{"formula": "Sc11Pd4In9", "sg": "Cmmm", "xc": "DFT-r2SCAN", "field gradient Vzz (Pd) [×10²¹ V/m²]": 9.00, "field gradient's asymmetry (Pd)": 0.63, "quadrupole coupling size (Pd) [MHz]": 144, "highest NQR line (Pd) [MHz]": 40.4}
{"formula": "ZrMnC", "sg": "P-62m", "xc": "DFT-r2SCAN", "field gradient Vzz (Zr) [×10²¹ V/m²]": -0.24, "field gradient's asymmetry (Zr)": 0.01, "quadrupole coupling size (Zr) [MHz]": 1.04, "highest NQR line (Zr) [MHz]": 0.312, "field gradient Vzz (Mn) [×10²¹ V/m²]": 0.84, "field gradient's asymmetry (Mn)": 0.62}
{"formula": "Sc4Rh2PtIn", "sg": "R-3m", "xc": "DFT-r2SCAN", "field gradient Vzz (Rh) [×10²¹ V/m²]": -0.67, "field gradient's asymmetry (Rh)": 0.00, "field gradient Vzz (In) [×10²¹ V/m²]": -0.94, "field gradient's asymmetry (In)": 0.00, "quadrupole coupling size (In) [MHz]": 17.6, "highest NQR line (In) [MHz]": 2.93}
{"formula": "La3Rh2Cu2Ge4", "sg": "Immm", "xc": "DFT-r2SCAN", "field gradient Vzz (Rh) [×10²¹ V/m²]": -3.06, "field gradient's asymmetry (Rh)": 0.19, "field gradient Vzz (Cu) [×10²¹ V/m²]": 5.85, "field gradient's asymmetry (Cu)": 0.38, "quadrupole coupling size (Cu) [MHz]": 31.1, "highest NQR line (Cu) [MHz]": 15.9}
{"formula": "La8CoNiRu2", "sg": "P2/m", "xc": "DFT-r2SCAN", "field gradient Vzz (Co) [×10²¹ V/m²]": -4.24, "field gradient's asymmetry (Co)": 0.35, "quadrupole coupling size (Co) [MHz]": 43.1, "highest NQR line (Co) [MHz]": 9.11, "field gradient Vzz (Ni) [×10²¹ V/m²]": 3.76, "field gradient's asymmetry (Ni)": 0.86}
{"formula": "MgHf3Ni8", "sg": "R3m", "xc": "DFT-r2SCAN", "field gradient Vzz (Mg) [×10²¹ V/m²]": 0.06, "field gradient's asymmetry (Mg)": 0.00, "quadrupole coupling size (Mg) [MHz]": 0.305, "highest NQR line (Mg) [MHz]": 0.091}
{"formula": "Ba2Mg2Bi2Sb", "sg": "C2/m", "xc": "r2SCAN+rVV10", "field gradient Vzz (Ba) [×10²¹ V/m²]": 11.1, "field gradient's asymmetry (Ba)": 0.17, "quadrupole coupling size (Ba) [MHz]": 63.3, "highest NQR line (Ba) [MHz]": 31.8, "field gradient Vzz (Mg) [×10²¹ V/m²]": -0.49, "field gradient's asymmetry (Mg)": 0.73}
{"formula": "Li2RhCl6", "sg": "P2_1/c", "xc": "DFT-r2SCAN", "field gradient Vzz (Li) [×10²¹ V/m²]": 0.066, "field gradient's asymmetry (Li)": 0.50, "quadrupole coupling size (Li) [MHz]": 0.064, "highest NQR line (Li) [MHz]": 0.033, "field gradient Vzz (Rh) [×10²¹ V/m²]": -17.0, "field gradient's asymmetry (Rh)": 0.43}